{"compound": "Al1 N1", "space_group": "No. 225", "system": "+1.6% uniaxial strain along [111]", "method": "DFT (LDA)", "E_strain [meV per atom]": 4.194, "stress along the uniaxial loading direction (positive for tension) [GPa]": 10.99}
{"compound": "Cd3 Mg1 S2 Se2", "space_group": "No. 160", "system": "-1% biaxial strain in the (0001) plane", "method": "DFT (LDA)", "E_strain [meV per atom]": 1.709, "average in-plane stress (tensile positive) [GPa]": -1.328}
{"compound": "K3VO4", "space_group": "I-42m", "system": "-1% biaxial strain in the (001) plane", "method": "DFT (LDA)", "E_strain [meV per atom]": 0.453, "average in-plane stress (tensile positive) [GPa]": -0.403}
{"compound": "BaCO3", "space_group": "R3m", "system": "+1% biaxial strain in the (0001) plane, other dimensions held", "method": "MACE-MPA-0+D3(BJ) (machine-learned potential)", "E_strain [meV per atom]": 1.482, "average in-plane stress (tensile positive) [GPa]": 1.486}
{"compound": "Al1 As2 In3 Sb2", "space_group": "No. 35", "system": "-1% uniaxial strain along [010]", "method": "BEEF-vdW", "E_strain [meV per atom]": 0.654, "stress along the uniaxial loading direction (positive for tension) [GPa]": -0.621}
{"compound": "Ga1 O1 P1 S3", "space_group": "No. 1", "system": "-1.2% uniaxial strain along [001]", "method": "DFT-PBEsol", "E_strain [meV per atom]": 0.272, "stress along the uniaxial loading direction (positive for tension) [GPa]": -0.353}
{"compound": "MgMoN2", "space_group": "P63/mmc", "system": "-4.5% biaxial strain in the (10-10) plane, other dimensions held", "method": "DFT-PBEsol", "E_strain [meV per atom]": 89.28, "average in-plane stress (tensile positive) [GPa]": -36.30}
{"compound": "CdGa2O4", "space_group": "P-42m", "system": "+2.4% biaxial strain in the (001) plane, other dimensions held", "method": "GFN1-xTB (tight binding)", "E_strain [meV per atom]": 6.740, "average in-plane stress (tensile positive) [GPa]": 2.887}